Simulation summary

Cu at the Σ3 CSL twist boundary on the (110) plane of bcc Mo, substitutional (Mo replaced), solute loading 2.37 atoms per nm² by LAK + Landauer transport (remark: the same calculation in r2SCAN missed its lab check on pure metals' clean boundaries; may not be converged) -> ΔRA relative to the clean boundary 0.127 fΩ m², area-normalized resistance 0.918 fΩ m², electron reflection coefficient R (mean) 50.5 %, areal Landauer conductance 0.5501 ×10¹⁵ S/m²
C at the Σ11 (332)[1-10] symmetric tilt grain boundary in fcc Cu, interstitial, 3.34 solute atoms per nm² by LAK + Landauer transport (remark: the same calculation in r2SCAN missed its lab check on pure metals' clean boundaries; may not be converged) -> ΔRA relative to the clean boundary 0.198 fΩ m², area-normalized resistance 0.384 fΩ m², electron reflection coefficient R (mean) 30.1 %, areal Landauer conductance 0.7834 ×10¹⁵ S/m²
interstitial O at the asymmetric 53° grain boundary (12 -10 -2 3)/(-4 -6 10 13) in hcp Ru, site ranked 135 of 161 from the most stable by a learned potential, 0.77 solute atoms per nm² by r²SCAN + Landauer transport (remark: this method missed its lab check on pure metals' clean boundaries; may depend on the cell's size) -> ΔRA relative to the clean boundary 0.067 fΩ m², area-normalized resistance 0.854 fΩ m², mean reflection probability, electrons incident from (12 -10 -2 3) grain 54.1 %, mean reflection probability, electrons incident from (-4 -6 10 13) grain 61.0 %, areal Landauer conductance 0.6735 ×10¹⁵ S/m²